Simulation summary

At the HSE06 level, Pb on Si's site in β-Si3N4 (P63/m) (remark: spin-orbit coupling matters here, and is left out; the host's gap may be too narrow) shows a transition level above valence band (0/-2) of 3.23 eV and a transition level below conduction band (0/-2) of 2.54 eV.
According to DD-r2SCAN, Ti on Hf's site in monoclinic HfO2 (P21/c) (net spin 0 μB at charge 0 and 1 μB at charge -1) has a transition level above valence band (0/-1) of 4.05 eV and a transition level below conduction band (0/-1) of 2.53 eV.
At the HSE06 level, Zn on the Hf site in 1T-hafnium disulfide (#164) shows a transition level above valence band (0/-2) of 0.58 eV and a transition level below conduction band (0/-2) of 1.25 eV.
According to HSE06, H on O's site in B-Ta2O5 (C2/c) (on the 8f site with 2 Ta neighbours at a mean 1.92 Å) (remark: the host's gap is unsure; this method missed its lab check) has a transition level above valence band (+1/0) of 4.42 eV and a transition level below conduction band (+1/0) of 0.34 eV.